DFT results

Within DFT (r2SCAN), La4AgZn (P4/mmm) is found to have a La 5d PDOS per atom integrated over occupied states of 2.4, an occupied La 5d band center relative to the Fermi level of -1.16 eV, a La 4f PDOS per atom integrated over occupied states of 0.1, an occupied La 4f band center relative to the Fermi level of -0.82 eV, an Ag 4d PDOS per atom integrated over occupied states of 9.7 and an occupied Ag 4d band center relative to the Fermi level of -4.97 eV.
Within DFT (r2SCAN), LuBe13 (Fm-3c, no. 226) is found to have a Lu 5d PDOS per atom integrated over occupied states of 2.1, an occupied Lu 5d band center relative to the Fermi level of -2.63 eV, a Lu 4f PDOS per atom integrated over occupied states of 14 and an occupied Lu 4f band center relative to the Fermi level of -4.51 eV.
Within DFT (r2SCAN), LiAc4CuO8 (Cmmm) is found to have a Cu 3d PDOS per atom integrated over occupied states of 9.1, a normalized first moment of the occupied Cu 3d projected density of states about the VBM of -3.40 eV, an Ac 6d PDOS per atom integrated over occupied states of 1.1, a normalized first moment of the occupied Ac 6d projected density of states about the VBM of -1.90 eV, an Ac 5f PDOS per atom integrated over occupied states of 0.4 and a normalized first moment of the occupied Ac 5f projected density of states about the VBM of -1.34 eV.
Within DFT (r2SCAN), Na2Zr4(AsO4)3(PO4)3 (R32, no. 155) is found to have a P 3p PDOS per atom integrated over occupied states of 1.0, a normalized first moment of the occupied P 3p projected density of states about the VBM of -5.00 eV, an O 2p PDOS per atom integrated over occupied states of 5.0 and a normalized first moment of the occupied O 2p projected density of states about the VBM of -2.48 eV.
Within DFT (r2SCAN), Ti2Ni2Ga (P4/mbm) is found to have a Ti 3d PDOS per atom integrated over occupied states of 2.9, an occupied Ti 3d band center relative to the Fermi level of -2.21 eV, a Ni 3d PDOS per atom integrated over occupied states of 8.8, an occupied Ni 3d band center relative to the Fermi level of -2.56 eV, a Ga 4s PDOS per atom integrated over occupied states of 1.2 and an occupied Ga 4s band center relative to the Fermi level of -7.04 eV.
KNaNbOF5 (Pna21, no. 33) was studied in DFT (r2SCAN), where its F 2p PDOS per atom integrated over occupied states equals 5.6 and its normalized first moment of the occupied F 2p projected density of states about the VBM equals -2.09 eV.
Within DFT (r2SCAN), NbV3Ru4 (P4/mmm, no. 123) is found to have a Nb 4d PDOS per atom integrated over occupied states of 4.1, an occupied Nb 4d band center relative to the Fermi level of -2.26 eV, a V 3d PDOS per atom integrated over occupied states of 3.8, an occupied V 3d band center relative to the Fermi level of -2.97 eV, a Ru 4d PDOS per atom integrated over occupied states of 7.3 and an occupied Ru 4d band center relative to the Fermi level of -3.41 eV.
Ca3YS4 (Cmmm, no. 65) was studied in DFT (r2SCAN), where its Y 4d PDOS per atom integrated over occupied states equals 2.1, its S 3p PDOS per atom integrated over occupied states equals 5.2 and its occupied S 3p band center relative to the Fermi level equals -4.84 eV.
Within DFT (r2SCAN), Hf4TiCu (P4/mmm, no. 123) is found to have a Hf 5d PDOS per atom integrated over occupied states of 3.1, an occupied Hf 5d band center relative to the Fermi level of -1.64 eV, a Ti 3d PDOS per atom integrated over occupied states of 2.8, an occupied Ti 3d band center relative to the Fermi level of -1.13 eV, a Cu 3d PDOS per atom integrated over occupied states of 9.6 and an occupied Cu 3d band center relative to the Fermi level of -3.52 eV.
Within r²SCAN+U, PbFe3(P2O7)2 (P21/c) is found to have a Pb 6s PDOS per atom integrated over occupied states of 2.0, a normalized first moment of the occupied Pb 6s projected density of states about the VBM of -6.70 eV, a Pb 6p PDOS per atom integrated over occupied states of 0.8, a normalized first moment of the occupied Pb 6p projected density of states about the VBM of -5.41 eV, a Fe 3d PDOS per atom integrated over occupied states of 6.2 and a normalized first moment of the occupied Fe 3d projected density of states about the VBM of -3.31 eV.
Within r²SCAN+rVV10, C16H17NO4SZn (P21) is found to have a C 2p PDOS per atom integrated over occupied states of 2.8, a normalized first moment of the occupied C 2p projected density of states about the VBM of -5.29 eV, an O 2p PDOS per atom integrated over occupied states of 4.8, a normalized first moment of the occupied O 2p projected density of states about the VBM of -3.98 eV, a S 3p PDOS per atom integrated over occupied states of 2.6 and a normalized first moment of the occupied S 3p projected density of states about the VBM of -5.21 eV.
Within r²SCAN+U, Cr(BF4)2 (C2/c, no. 15) is found to have a Cr 3d PDOS per atom integrated over occupied states of 4.2, a normalized first moment of the occupied Cr 3d projected density of states about the VBM of -1.38 eV, a B 2p PDOS per atom integrated over occupied states of 0.8, a normalized first moment of the occupied B 2p projected density of states about the VBM of -8.18 eV, a F 2p PDOS per atom integrated over occupied states of 5.5 and a normalized first moment of the occupied F 2p projected density of states about the VBM of -5.96 eV.